Task: estimate the r2SCAN meta-GGA result for Sc3SiS2 (No. 71).
Answer: electron-phonon coupling strength 0.23, share of the total EPC constant due to the three lowest-frequency phonon branches 16 %, superconducting critical temperature Tc 0.00 K, anisotropic Tc 0.00 K, electronic specific heat coefficient γ including electron-phonon enhancement 5.0 mJ/(K² mol of formula units) and D(EF) including both spins 0.29 per eV per atom

Q: What does PBEsol with spin–orbit coupling give for SnGa7Ba2 (No. 115)?
A: The electron-phonon coupling strength is 0.40, the share of the total EPC constant due to the three lowest-frequency phonon branches is 18 %, the superconducting critical temperature Tc is 0.22 K, the anisotropic Tc is 0.22 K, the Tc (McMillan) is 0.26 K and the Allen–Dynes Tc is 0.26 K.

Task: estimate the PBEsol with spin–orbit coupling result for LaPt4In (F-43m).
Answer: electron-phonon coupling strength 0.73, share of the total EPC constant due to the three lowest-frequency phonon branches 50 %, superconducting critical temperature Tc 1.8 K, anisotropic Tc 1.9 K, Tc (McMillan) 2.1 K and Allen–Dynes Tc 2.2 K

Q: What does PBEsol with spin–orbit coupling give for Ta4Nb (I4/m)?
A: The electron-phonon coupling strength is 1.00, the share of the total EPC constant due to the three lowest-frequency phonon branches is 30 %, the superconducting critical temperature Tc is 8.9 K, the anisotropic Tc is 9.1 K, the Tc (McMillan) is 9.0 K and the Allen–Dynes Tc is 9.5 K.
Experiment gives Nb0.2Ta0.8 (alloy, Im-3m) a superconducting temperature of 4.65 K.

Task: estimate the PBEsol with spin–orbit coupling result for AuRhMg2 (No. 123).
Answer: electron-phonon coupling strength 0.16, share of the total EPC constant due to the three lowest-frequency phonon branches 55 %, superconducting critical temperature Tc 0.00 K, anisotropic Tc 0.00 K, electronic specific heat coefficient γ including electron-phonon enhancement 3.2 mJ/(K² mol of formula units) and D(EF) including both spins 0.29 per eV per atom

Q: What does r2SCAN meta-GGA give for RuZrSb (No. 216)?
A: The electron-phonon coupling strength is 0.85, the share of the total EPC constant due to the three lowest-frequency phonon branches is 43 %, the superconducting critical temperature Tc is 7.3 K, the anisotropic Tc is 7.4 K, the Tc (McMillan) is 7.6 K and the Allen–Dynes Tc is 7.9 K.

Task: estimate the r2SCAN meta-GGA result for CuIr3 (No. 166).
Answer: electron-phonon coupling strength 0.31, share of the total EPC constant due to the three lowest-frequency phonon branches 31 %, superconducting critical temperature Tc 0.00 K, anisotropic Tc 0.00 K, electronic specific heat coefficient γ including electron-phonon enhancement 8.3 mJ/(K² mol of formula units) and D(EF) including both spins 0.67 per eV per atom

Q: What does r2SCAN meta-GGA give for Ni4DyB (No. 191)?
A: The electron-phonon coupling strength is 0.23, the share of the total EPC constant due to the three lowest-frequency phonon branches is 16 %, the superconducting critical temperature Tc in the absence of 4f moments is 0.00 K, the Tc (anisotropic gap, no 4f moments) is 0.00 K, the electronic specific heat coefficient γ including electron-phonon enhancement is 6.2 mJ/(K² mol of formula units) and the D(EF) including both spins is 0.36 per eV per atom.